sample 1 of Si0.5Ge0.5 contacted by amorphous Ti0.50(Si,Ge)0.50 with the Si atom at site 1 of plane 3 (adjacent to 2 Ge and 2 Si) replaced by P / HSE06 (VASP, unrelaxed, k points: 4) / segregation energy from the bulk: -0.56 eV / shift of the electron barrier: -0.662 eV
B_Si in the film at the a-Ti0.50Si0.50/Si interface (sample 1, site 8, neighbors: 7 Ti, 1 Si) / r²SCAN (VASP, unrelaxed, k points: 2) / segregation energy from the bulk: -1.21 eV / shift of the electron barrier: 0.02 eV
boron dopant replacing germanium at site 3 of atomic plane 2 (coordinated by 1 Ge and 3 Si) at the interface between Si0.5Ge0.5 and amorphous Ti0.33(Si,Ge)0.67, sample 1 / HSE06 + SOC / segregation energy from the bulk: -0.26 eV / shift of the electron barrier: 0.557 eV